tetragonal Hg₃ZnS₄ (I4̄2m) was studied in r2SCAN+rVV10, where its formation energy equals -0.39 eV/atom.

Within r²SCAN, a neutral O vacancy in Ta2VO6 (P42/mnm) is found to have a net magnetic moment of the vacancy supercell relative to the pristine supercell of 0.00 μB.

Within r²SCAN, cubic Ca₄Al₆O₁₂Se (I4̄3m) is found to have a ρ of 2.64 g/cc, an E_compound − E_competing phases of 5 meV atom⁻¹ and a crystal binding energy relative to isolated atoms of 6.13 eV/atom.

Within r²SCAN, rhombohedral Fe₆Ga (R3̄m) is found to have a formation energy of -0.07 eV/atom.

the orthorhombic AgPbBr₃(021) surface (Cmcm) was studied in r2SCAN+rVV10, where its specific surface energy equals 0.31 J/m².

Within r2SCAN+rVV10, tetragonal BaLa₂ZnO₅ (I4/mcm) is found to have a magnetization M of 0.00 Bohr magnetons per atom.

A neutral aluminum monovacancy in hexagonal InAlS₃ (P6₁) (at the Al-rich extreme) was studied in r²SCAN, where its energy of formation equals 5.58 eV.

Within r²SCAN, rhombohedral YNi₆Ge₄ (R3̄m) (remark: the magnetic order is undecided) is found to have a site magnetic moment (max.) of 0.20 μB, a μ_0M_s of 0.10 T, a magnitude of the spin polarization at the Fermi level of 8 % and a lowest energy among non-FM spin configurations, referenced to FM of 2 meV per magnetic atom.

Within r²SCAN, rhombohedral Ba₂Ni₂Rh (R3̄m) is found to have a mean atomic volume of 29.4 Å3/atom.

Within r²SCAN, monoclinic Dy₂CoSi₂ (C2/m) is found to have a modulus of rigidity (G) of 70 GPa and a modulus of elasticity in tension of 170 GPa.

Within r²SCAN, monoclinic CaB₆O₁₀ (P2₁/c) is found to have an elongation of the Wulff polyhedron of 1.031, a flatness of the equilibrium crystal shape of 1.25, a relative area of the most exposed facet family in the Wulff construction of 55 %, a Wulff-shape surface energy Σγ_hkl A_hkl/ΣA_hkl of 0.66 J/m², a ΔE_f (5 nm particle) of -2.671 eV/atom and an equilibrium crystal shape (ECS) sphericity Ψ of 0.83.

Ag2HgGeSe2S2 (C2) was studied in DD-RSH-CAM with spin-orbit coupling, where its computed VBM–CBM gap equals 1.45 eV.